Computed values

We ran LAK ΔSCF on r2SCAN geometries on a Zn atom (neighbours O at 1.91, 2.18, 2.34 and 2.38 Å; H at 1.72 Å; nearest metal Ga at 2.97 Å; 1.72 Å from the defect) at an O vacancy holding one H (charge -1; as H on metal; the missing O was bonded to 1 In, 1 Ga and 1 Zn; nearest metals Zn at 2.2 Å, Ga at 2.2 Å, In at 2.5 Å, Ga at 2.8 Å and Zn at 3.1 Å) in amorphous In-Ga-Zn oxide (In:Ga:Zn = 1:4:1) (remark: not checked against measurements; a learned potential made the glass; it may ionize in a larger cell; metals trap two of the electrons, and in HSE06 such forms are almost never as stable as charge +1; without the cell's charged background, about 0.2 eV higher per unit of positive charge) and found that its Zn 2p XPS binding energy shift vs. the mean over Zn atoms in the defect-free film is 0.55 eV.
When Ta(CH<sub>3</sub>O)<sub>2</sub>(NH<sub>2</sub>)* → Ta(CH<sub>3</sub>O)<sub>2</sub>* + NH<sub>2</sub>* on the N-terminated ε-TaN(10-11) surface is calculated with rev-vdW-DF2 (remark: this method missed its lab check), the intrinsic activation energy of the surface step, from the adsorbed reactant is 0.63 eV.
We ran rev-vdW-DF2 on an ordered monolayer of the phosphonic acid C11H23O3P (R-PO(OH)2 → RPO3H* + ½ H2, R = undec-10-enyl) on pristine Ag(111) (molecular coverage 3.97 nm⁻², 2 per periodic cell) (remark: this kind of calculation missed its lab check; such changes were mostly too negative) and found that its change in work function after coating (Δφ) is -0.24 eV.
We ran HSE06 on Pt on Si's site next to interstitial Li in diamond cubic Si [Fd-3m] (charge 0, spin 1/2, about C1 symmetry, nucleus: Si with 3 Si at 2.35 to 2.38 Å, 1 Pt at 2.36 Å and 1 Li at 2.67 Å, 2.36 Å from the atom with the most spin) (remark: the ground state is unsure) and found that its N↑ − N↓ in the atom's Voronoi cell is 0.174 electrons, its spin-up minus spin-down s occupation in the atom's PAW sphere is 0.012 electrons, its spin-up minus spin-down p occupation in the atom's PAW sphere is 0.062 electrons and its atomic d spin population ρ<sub>d</sub> (PAW sphere) is 0.001 electrons.
When the gas-phase protolysis Ta((CH3)3CN)(N(CH3)2)3 + HI → Ta((CH3)3CN)(N(CH3)2)2I + HN(CH3)2 is calculated with ωB97X-D3(BJ), the first reactant's reacting Ta–N bond length is 2.00 Å, the MBO(Ta–N) for the reacting bond in the first reactant is 1.06, the Hirshfeld charge of Ta in the first reactant is 0.67 e, the H–I interatomic distance for the bond undergoing reaction in the second reactant is 1.61 Å and the second-reactant Mayer bond order for the H–I bond that undergoes reaction is 0.99.
We ran HSE06 on r2SCAN geometries on an In atom (bonded to 6 O; 3.57 Å from the defect) at an O vacancy (charge +2; the missing O was bonded to 2 Ga and 1 Zn; nearest metals Ga at 1.9 Å, Zn at 2.1 Å, Ga at 2.6 Å, Ga at 3.2 Å and Zn at 3.3 Å) in amorphous multicomponent oxide with In, Ga and Zn cations in a mole ratio of 1:3:2 (remark: such values missed their lab check, which had only other elements; a learned potential made the glass) and found that its quadrupole coupling constant C_Q of ¹¹⁵In is 161 MHz.
When the Cl–vacancy pair moving on the O sublattice in wurtzite beryllium oxide (path: the lowest for long-range travel within one plane, charge +3) is calculated with r²SCAN (remark: the pair may not be bound; a rival form or path lies close; not checked against measurements), the migration energy E<sub>m</sub> at ΔV/V<sub>0</sub> = -1.5% (hydrostatic) is 2.514 eV, the migration energy E<sub>m</sub> at ΔV/V<sub>0</sub> = +1.5% (hydrostatic) is 2.403 eV, the migration energy at -2% biaxial strain in the (001) plane is 2.593 eV, the migration energy at +2% biaxial strain in the (001) plane is 2.286 eV, the E<sub>m</sub> under [100] uniaxial stress at -1% strain (most favourable orientation) is 2.439 eV and the E<sub>m</sub> under [100] uniaxial stress at +1% strain (most favourable orientation) is 2.406 eV.
When a Zn atom (bonded to 4 O; 3.53 Å from the defect) at interstitial H (charge -1; as H on metal; nearest metals In at 1.8 Å, Zn at 2.7 Å, In at 2.8 Å, Zn at 2.9 Å and Zn at 2.9 Å) in amorphous In-Zn oxide (In:Zn = 1:5) is calculated with LAK on r2SCAN geometries (remark: such values missed their lab check; a learned potential made the glass; usually not the lowest form at this charge; includes a lasting rearrangement of the glass), the ⁶⁷Zn NMR quadrupolar coupling parameter C_Q is 10.9 MHz.
When an O atom (of a hydroxyl; neighbours Ga at 1.87 Å (which has 4 O), Ga at 2.05 Å (5 O); H at 0.997 Å; 1.0 Å from the defect) at interstitial H (charge +1; as a hydroxyl; nearest metals Ga at 2.2 Å, Ga at 2.5 Å, Ga at 2.7 Å, In at 2.8 Å and Ga at 3.3 Å) in amorphous multicomponent oxide with In, Ga and Zn cations in a mole ratio of 2:2:1 (broadened by 1 eV, energy scale aligned to the experimental peak of ZnO) is calculated with LAK with a full core hole on r2SCAN geometries (remark: such values missed their lab check; a learned potential made the glass), the X-ray absorption onset E<sub>onset</sub> at the O K edge (0.25 Mb criterion) is 533.92 eV, the intensity-weighted mean energy of the O K-edge absorption (528–548 eV) is 539.58 eV, the O K-edge XANES peak energy (peak 1 of 3) is 535.6 eV, the photon energy of O K-edge absorption peak 2 of 3 is 538.8 eV and the O K-edge absorption peak energy (3rd of 3 peaks) is 541.4 eV.
When the band of the Si-O stretch of OH bonded to Si (mixed with the motion of the slab's own bonds; bend of OH bonded to Si; 7 modes per cell) at the reacting site after the step O-H* + MoO2Cl2 → O-MoO2Cl* + HCl on 4H-SiC(0001), with one OH on each top Si atom (1.0 nm² cell) is calculated with PBEsol (remark: an idealized termination; the product may have lower forms), the bond length averaged over the stretching bonds is 1.660 Å.
When the recoil ejection of O from the surface of initially adsorbate-free Al(110) slab with O added at an areal density of 4.4 nm⁻² (topmost O, bonded to 2 Al atoms of the slab, initial velocity along the outward normal, 0.90 nm² supercell, T = 0 K) is calculated with r²SCAN, the mean length of its O-Al bonds to the surface before the kick is 1.71 Å, the net Bader charge of the kicked oxygen atom prior to recoil is -1.64 e and the mean partial charge from Bader analysis on the aluminum attached to it before momentum transfer is 1.75 e.
We ran LAK on r2SCAN geometries on a Ga atom (bonded to 4 O; 3.90 Å from the defect) at interstitial H (charge -1; as H on metal; nearest metals Zn at 1.6 Å, Ga at 1.8 Å, Zn at 2.4 Å, Ga at 3.0 Å and Zn at 3.1 Å) in gallium zinc oxide (amorphous, 1 Ga per 1 Zn) (remark: such values missed their lab check; a learned potential made the glass; usually not the lowest form at this charge) and found that its ⁷¹Ga QCC (C_Q) is 9.8 MHz.